Computed values

## CoNi₃Te₈ [R3̄, No. 148]
OFR2 results
remark: doubtful: it includes the strain energy of another functional's geometry
energy of mixing from NiTe2 and CoTe2 in the Pa-3 structure: -1.469 meV/atom